DFT results

DFT-LDA run on hcp Sc in P6₃/mmc finished: density of states within about 0.4 eV of the Fermi level = 1.647 states/eV per atom
r2SCAN+D3(BJ) run on ordered Zr₀.₅Ti₁.₅N in Imma finished: density of states within about 0.4 eV of the Fermi level = 0.480 states/eV per atom
GAM run on Ge₄HfTa₄Ti₂Zr in Amm2 finished: density of states within about 0.4 eV of the Fermi level = 0.527 states/eV per atom
rev-vdW-DF2 run on Y2ScRh3Ni3In3 in Imm2, -0.5% biaxial strain in the (010) plane finished: density of states within about 0.4 eV of the Fermi level = 0.656 states/eV per atom
MS2 run on SSnTe₇Zr₃ in P3m1, -3.6% (0001) biaxial strain, out-of-plane dimension fixed finished: density of states within about 0.4 eV of the Fermi level = 0.364 states/eV per atom
HSE run on ClKN₂Na in C2/m finished: density of states within about 0.4 eV of the Fermi level = 0.310 states/eV per atom, energy of mixing from K2N2Cl and Na2N2Cl in the C2/m structure = 18.31 meV/atom
GGA-PBEsol run on Mg₆NiPd₄Pt in I4/mmm, uniaxial [001] strain of -1.6% finished: density of states within about 0.4 eV of the Fermi level = 0.314 states/eV per atom, energy relative to the unstrained cell = 0.815 meV/atom, uniaxial stress, positive in tension = -0.898 GPa
DFT-LDA run on P₃Sb in P1 finished: density of states within about 0.4 eV of the Fermi level = 0.243 states/eV per atom
GGA-PBEsol run on Ti2MoAl3 in P2/m finished: density of states within about 0.4 eV of the Fermi level = 0.619 states/eV per atom
optB88-vdW run on Zr3TiSe2Te6 in P2/m, +2% biaxial strain in the (001) plane finished: density of states within about 0.4 eV of the Fermi level = 0.363 states/eV per atom
WC run on body-centered cubic Au finished: density of states within about 0.4 eV of the Fermi level = 0.286 states/eV per atom
r2SCAN+D3(BJ) run on ordered NbS₁.₂₅Se₀.₇₅ in Cm, keeping the Mo₄S₅Se₃ lattice finished: density of states within about 0.4 eV of the Fermi level = 0.669 states/eV per atom
r²SCAN run on HfVB4 in Pmmm, 1 + 1 superlattice finished: density of states within about 0.4 eV of the Fermi level = 0.373 states/eV per atom, Drude plasma energy (mean over directions) = 4.962 eV, resistivity times mean free path, ρλ (mean over directions) = 10.12 10⁻¹⁶ Ω m²
MVS run on GeNb₄S₄Si₃ in I4̄2m finished: density of states within about 0.4 eV of the Fermi level = 0.428 states/eV per atom
DFT-LDA run on CTi in I4/mmm finished: density of states within about 0.4 eV of the Fermi level = 0.167 states/eV per atom, highest zone-centre vibration of the computed cell = 615.4 cm⁻¹
r²SCAN run on C₃SSe₂Y₆ in C2/m, at p = 4.5 GPa finished: density of states within about 0.4 eV of the Fermi level = 0.078 states/eV per atom